Simulation summary

compound  case  theory  remark  initial-state O 1s core-level binding energy shift relative to the O average in the defect-free film [eV]  defect-induced initial-state shift in the O 1s binding energy of the same atom [eV]
In-Zn-O in the amorphous phase (In:Zn at. ratio 2:1)  O atom (bonded to 4 In; 2.43 Å from the defect) at interstitial H (charge +1; as a hydroxyl; nearest metals Zn at 2.5 Å, In at 2.6 Å, In at 2.6 Å, Zn at 2.7 Å and In at 2.8 Å)  DFT-r2SCAN  not checked against measurements; a learned potential made the glass; without the cell's charged background, about 0.2 eV higher per unit of positive charge; with the core hole its sign may differ  -0.44  0.06
amorphous In-Zn oxide (In:Zn = 1:5)  O atom (bonded to 4 Zn; 2.74 Å from the defect) at two interstitial H from a split H2 (charge 0; as one H on metal and a hydroxyl; the metals nearest to either H are Zn at 1.7 Å, Zn at 1.7 Å, Zn at 2.3 Å, Zn at 2.4 Å and Zn at 2.6 Å)  DFT-r2SCAN  not checked against measurements; a learned potential made the glass; with the core hole its sign may differ  -0.03  0.00
In-Ga-O in the amorphous phase (In:Ga at. ratio 2:1)  O atom (bonded to 3 In and 1 Ga; 3.77 Å from the defect) at an O vacancy with one H 4.1 Å away (charge -1; as H on metal; the missing O was bonded to 1 In and 2 Ga; the metals nearest to the vacant site are In at 1.6 Å, In at 1.6 Å, In at 2.9 Å, In at 3.2 Å and Ga at 3.5 Å)  DFT-r2SCAN  not checked against measurements; a learned potential made the glass; metals trap two of the electrons, and in HSE06 such forms are almost never as stable as charge +1; without the cell's charged background, about 0.2 eV higher per unit of positive charge; with the core hole its sign may differ  0.24  -0.36
amorphous mixed oxide of indium, gallium and zinc in the atomic proportions 1:2:1  O atom (bonded to 1 In, 2 Ga and 1 Zn; 3.01 Å from the defect) at an O vacancy holding one H (charge +1; as H on metal; the missing O was bonded to 1 In and 2 Ga; nearest metals Ga at 1.9 Å, In at 2.1 Å, Ga at 2.4 Å, Zn at 2.8 Å and In at 3.6 Å)  DFT-r2SCAN  not checked against measurements; a learned potential made the glass; without the cell's charged background, about 0.2 eV higher per unit of positive charge; with the core hole its sign may differ  0.64  0.12
amorphous mixed oxide of indium, gallium and zinc in the atomic proportions 3:2:1  O atom (bonded to 1 In and 2 Ga; 2.72 Å from the defect) at an O vacancy holding one H (charge -1; as H on metal; the missing O was bonded to 2 In and 1 Ga; nearest metals In at 1.9 Å, In at 2.1 Å, Ga at 2.4 Å, Ga at 3.3 Å and Ga at 3.4 Å)  DFT-r2SCAN  not checked against measurements; a learned potential made the glass; it may ionize in a larger cell; metals trap two of the electrons, and in HSE06 such forms are almost never as stable as charge +1; without the cell's charged background, about 0.2 eV higher per unit of positive charge; with the core hole its sign may differ  0.24  -0.29